Within r²SCAN, Au2 Ge1 Mo1 O6 [P2₁/m, monoclinic] is found to have a mean atomic volume of 16 Å3/atom.

Within r²SCAN, Cs₂Cm₂O₅ [P-1, triclinic] is found to have a mean atomic volume of 22 Å3/atom.

Cu4 Mg1 S12 Sc4 Ti2 [R-3m, rhombohedral] was studied in r²SCAN, where its mean atomic volume equals 18 Å3/atom.

Bi2 Sb1 Te6 Y1 [C2/m, monoclinic] was studied in r2SCAN+rVV10, where its mean atomic volume equals 35 Å3/atom.